First-principles data

crystal  space group  functional  remark  result
interface of InP0.6875As0.3125 with Si0.125Ge0.75Sn0.125, coherently strained to (110)-oriented In0.8125Ga0.1875P  -  HSE06 with spin–orbit coupling  this method failed a lab check: barrier for electrons  electron barrier from the first layer into the second 0.0542 eV
cubic ZnHf3N(111) surface  Pm-3m, #221  r2SCAN  -  surface energy 1.96 J/m2
trigonal La2O2Se (0001)/InSe (0001) [P63/mmc] interface  -  r2SCAN+rVV10 with HSE06 band edges  -  valence offset (film less substrate) 1.01 eV; conduction offset (film less substrate) 3.15 eV
I4/mmm In(110) on I4/mmm La2O2Te(103)  -  r2SCAN+rVV10  -  shortest distance across 2.30 Å; interface dipole 0.861 eV